When cubic RuAl2Co (Fm-3m) is calculated with DFT-PBE (remark: doubtful), the density of electronic states g(E) within roughly 0.2 eV on either side of the Fermi level is 0.510 states/eV per atom.
When tetragonal Si5C3Ge2 (I-4m2) (+3% equibiaxial strain in (001)) is calculated with DFT (r2SCAN), the lattice parameter along the a axis is 3.461 Å, the cell parameter along the c axis is 24.06 Å, the ρ is 3.707 g/cc, the ⟨dNN⟩ is 2.057 Å, the shortest Ge nearest-neighbour distance is 2.294 Å and the maximum distance from Ge to its first-shell neighbors is 2.295 Å.
We ran HSE06@PBE on cubic Ca3PH3 (Pm-3m) (constrained to the Ca3PF3 lattice) and found that its theoretical energy gap is 3.2 eV.
We ran DFT-PBE on tetragonal Mn2FeZnC (P4/mmm) (uniaxially strained by +0.8% along [001]) and found that its lattice parameter along the a axis is 3.870 Å, its cell parameter along the c axis is 3.785 Å, its ρ is 7.122 g/cc, its ⟨dNN⟩ is 2.072 Å, its shortest C nearest-neighbour distance is 1.892 Å and its maximum distance from C to its first-shell neighbors is 1.935 Å.